DFT results

Br2 Ca1 Cl1 Na1 (space group Cmcm), (100) face, film thickness 6.2 Å | HSE06 | computed lowest direct band-gap energy E_dir 4.776 eV
rubidium yttrium indium iodide RbYIn₂I₆ (space group R3) | r2SCAN (remark: doubtful) | electron effective mass m* 1.84 m0
intermetallic Ca₃Y (space group P4/nmm), V_Ca⁰ (site 2 of 3), 32 atoms/cell | r2SCAN | average outward displacement of the defect's nearest neighbors -0.038 angstrom | largest host-atom relaxation distance 0.091 angstrom
Ba5Sr4 (space group I4/mmm), (100) surface, 14.3 Å film | HSE06 | E_vac − EF 2.4 eV